DFT results

[GGA-PBEsol] CsCl-type MgRh [Pm-3m]: net spin moment = 0.00 μ_B/atom